When the 102 O atoms in amorphous indium zinc oxide with an atomic In:Zn ratio of 5:1 (quenched, defect-free, sample ID 2) is calculated with HSE06 on r²SCAN geometries (remark: such values missed their lab check; a learned potential made the glass), the average magnitude of the ¹⁷O quadrupole coupling constant C_Q over all O atoms is 3.17 MHz, the mean absolute ¹⁷O quadrupolar coupling constant C_Q over the 30 sites coordinated by 3 metal atoms is 4.75 MHz and the mean absolute ¹⁷O quadrupolar coupling constant C_Q over the 71 sites coordinated by 4 metal atoms is 2.54 MHz. When the 96 O atoms in amorphous InGaZnO4 of low density (5.24 g/cm³) (defect-free, quenched sample 7) is calculated with LAK on r²SCAN geometries (remark: such values missed their lab check; a learned potential made the glass), the average magnitude of the ¹⁷O quadrupole coupling constant C_Q over all O atoms is 3.87 MHz, the mean absolute ¹⁷O quadrupolar coupling constant C_Q over the 67 sites coordinated by 3 metal atoms is 4.50 MHz and the mean absolute ¹⁷O quadrupolar coupling constant C_Q over the 29 sites coordinated by 4 metal atoms is 2.43 MHz. When the 99 O atoms in amorphous indium gallium zinc oxide with an atomic ratio of In:Ga:Zn = 1:2:1 (quenched, defect-free, sample ID 3) is calculated with r²SCAN with semicore states (remark: such values missed their lab check; a learned potential made the glass), the average magnitude of the ¹⁷O quadrupole coupling constant C_Q over all O atoms is 4.03 MHz, the mean absolute ¹⁷O quadrupolar coupling constant C_Q over the 61 sites coordinated by 3 metal atoms is 4.90 MHz and the mean absolute ¹⁷O quadrupolar coupling constant C_Q over the 38 sites coordinated by 4 metal atoms is 2.64 MHz. When the 98 O atoms in amorphous indium gallium zinc oxide with an atomic ratio of In:Ga:Zn = 2:2:1 (quenched, defect-free, sample ID 8) is calculated with r²SCAN with semicore states (remark: such values missed their lab check; a learned potential made the glass), the average magnitude of the ¹⁷O quadrupole coupling constant C_Q over all O atoms is 4.05 MHz, the mean absolute ¹⁷O quadrupolar coupling constant C_Q over the 61 sites coordinated by 3 metal atoms is 4.94 MHz and the mean absolute ¹⁷O quadrupolar coupling constant C_Q over the 37 sites coordinated by 4 metal atoms is 2.58 MHz. We ran HSE06 on r²SCAN geometries on the 96 O atoms in amorphous indium gallium zinc oxide with an atomic ratio of In:Ga:Zn = 3:1:2 (quenched, defect-free, sample ID 2) (remark: such values missed their lab check; a learned potential made the glass) and found that its average magnitude of the ¹⁷O quadrupole coupling constant C_Q over all O atoms is 3.36 MHz, its mean absolute ¹⁷O quadrupolar coupling constant C_Q over the 32 sites coordinated by 3 metal atoms is 4.75 MHz and its mean absolute ¹⁷O quadrupolar coupling constant C_Q over the 64 sites coordinated by 4 metal atoms is 2.66 MHz. We ran r²SCAN on amorphous indium gallium oxide with an atomic In:Ga ratio of 3:1 (in the absence of defects) (remark: such values missed their lab check; a learned potential made the glass) and found that its ensemble average of the mean ¹⁷O C_Q magnitude over 4 quenched structures is 3.56 MHz, its smallest site-averaged ¹⁷O C_Q magnitude among 4 quenched models is 3.40 MHz, its highest per-sample mean magnitude of the ¹⁷O nuclear quadrupole coupling constant C_Q across 4 quenched samples is 3.68 MHz, its scatter (1σ) of the mean size of the quadrupole coupling C_Q of ¹⁷O (over 4 quenched samples) is 0.13 MHz, its mean size of the quadrupole coupling C_Q of ⁷¹Ga (mean over 4 quenched samples) is 16.3 MHz and its mean size of the quadrupole coupling C_Q of ⁷¹Ga (lowest of 4 quenched samples) is 15.2 MHz. When the 84 O atoms in amorphous indium gallium zinc oxide with an atomic ratio of In:Ga:Zn = 1:3:6 (quenched, defect-free, sample ID 2) is calculated with r²SCAN (remark: such values missed their lab check; a learned potential made the glass), the average magnitude of the ¹⁷O quadrupole coupling constant C_Q over all O atoms is 3.25 MHz, the mean absolute ¹⁷O quadrupolar coupling constant C_Q over the 31 sites coordinated by 3 metal atoms is 4.53 MHz and the mean absolute ¹⁷O quadrupolar coupling constant C_Q over the 52 sites coordinated by 4 metal atoms is 2.49 MHz. We ran r²SCAN with semicore states on the 105 O atoms in amorphous indium gallium zinc oxide with an atomic ratio of In:Ga:Zn = 10:1:1 (quenched, defect-free, sample ID 2) (remark: such values missed their lab check; a learned potential made the glass) and found that its average magnitude of the ¹⁷O quadrupole coupling constant C_Q over all O atoms is 3.07 MHz, its mean absolute ¹⁷O quadrupolar coupling constant C_Q over the 36 sites coordinated by 3 metal atoms is 4.57 MHz and its mean absolute ¹⁷O quadrupolar coupling constant C_Q over the 69 sites coordinated by 4 metal atoms is 2.28 MHz. When the 102 O atoms in amorphous In-Ga-Zn oxide (In:Ga:Zn = 3:2:1) (defect-free, quenched sample 1) is calculated with r²SCAN (remark: such values missed their lab check; a learned potential made the glass), the average magnitude of the ¹⁷O quadrupole coupling constant C_Q over all O atoms is 3.69 MHz, the mean absolute ¹⁷O quadrupolar coupling constant C_Q over the 51 sites coordinated by 3 metal atoms is 4.69 MHz and the mean absolute ¹⁷O quadrupolar coupling constant C_Q over the 50 sites coordinated by 4 metal atoms is 2.65 MHz. When the 78 O atoms in amorphous gallium zinc oxide with an atomic Ga:Zn ratio of 1:5 (quenched, defect-free, sample ID 2) is calculated with r²SCAN with semicore states (remark: such values missed their lab check; a learned potential made the glass), the average magnitude of the ¹⁷O quadrupole coupling constant C_Q over all O atoms is 3.08 MHz, the mean absolute ¹⁷O quadrupolar coupling constant C_Q over the 23 sites coordinated by 3 metal atoms is 4.52 MHz and the mean absolute ¹⁷O quadrupolar coupling constant C_Q over the 54 sites coordinated by 4 metal atoms is 2.50 MHz. When the 96 O atoms in amorphous Ga-Zn oxide (Ga:Zn = 2:1) (defect-free, quenched sample 1) is calculated with r²SCAN (remark: such values missed their lab check; a learned potential made the glass), the average magnitude of the ¹⁷O quadrupole coupling constant C_Q over all O atoms is 4.76 MHz, the mean absolute ¹⁷O quadrupolar coupling constant C_Q over the 78 sites coordinated by 3 metal atoms is 5.14 MHz and the mean absolute ¹⁷O quadrupolar coupling constant C_Q over the 17 sites coordinated by 4 metal atoms is 3.03 MHz. When the 99 O atoms in amorphous indium gallium zinc oxide with an atomic ratio of In:Ga:Zn = 2:1:1 (quenched, defect-free, sample ID 7) is calculated with HSE06 on r²SCAN geometries (remark: such values missed their lab check; a learned potential made the glass), the average magnitude of the ¹⁷O quadrupole coupling constant C_Q over all O atoms is 3.95 MHz, the mean absolute ¹⁷O quadrupolar coupling constant C_Q over the 54 sites coordinated by 3 metal atoms is 4.96 MHz and the mean absolute ¹⁷O quadrupolar coupling constant C_Q over the 45 sites coordinated by 4 metal atoms is 2.73 MHz. When the 98 O atoms in amorphous In-Ga-Zn oxide (In:Ga:Zn = 3:1:1) (defect-free, quenched sample 1) is calculated with r²SCAN with semicore states (remark: such values missed their lab check; a learned potential made the glass), the average magnitude of the ¹⁷O quadrupole coupling constant C_Q over all O atoms is 3.20 MHz, the mean absolute ¹⁷O quadrupolar coupling constant C_Q over the 37 sites coordinated by 3 metal atoms is 4.44 MHz and the mean absolute ¹⁷O quadrupolar coupling constant C_Q over the 61 sites coordinated by 4 metal atoms is 2.44 MHz. We ran LAK on r²SCAN geometries on the 108 O atoms in amorphous indium gallium oxide with an atomic In:Ga ratio of 2:1 (quenched, defect-free, sample ID 1) (remark: such values missed their lab check; a learned potential made the glass) and found that its average magnitude of the ¹⁷O quadrupole coupling constant C_Q over all O atoms is 3.64 MHz, its mean absolute ¹⁷O quadrupolar coupling constant C_Q over the 60 sites coordinated by 3 metal atoms is 4.55 MHz and its mean absolute ¹⁷O quadrupolar coupling constant C_Q over the 48 sites coordinated by 4 metal atoms is 2.50 MHz. When the 102 O atoms in amorphous indium gallium zinc oxide with an atomic ratio of In:Ga:Zn = 1:4:1 (quenched, defect-free, sample ID 2) is calculated with HSE06 on r²SCAN geometries (remark: such values missed their lab check; a learned potential made the glass), the average magnitude of the ¹⁷O quadrupole coupling constant C_Q over all O atoms is 4.63 MHz, the mean absolute ¹⁷O quadrupolar coupling constant C_Q over the 74 sites coordinated by 3 metal atoms is 5.19 MHz and the mean absolute ¹⁷O quadrupolar coupling constant C_Q over the 27 sites coordinated by 4 metal atoms is 3.05 MHz. When the 102 O atoms in amorphous Ga-Zn oxide (Ga:Zn = 5:1) (defect-free, quenched sample 1) is calculated with r²SCAN (remark: such values missed their lab check; a learned potential made the glass), the average magnitude of the ¹⁷O quadrupole coupling constant C_Q over all O atoms is 4.79 MHz, the mean absolute ¹⁷O quadrupolar coupling constant C_Q over the 80 sites coordinated by 3 metal atoms is 5.34 MHz and the mean absolute ¹⁷O quadrupolar coupling constant C_Q over the 20 sites coordinated by 4 metal atoms is 2.58 MHz.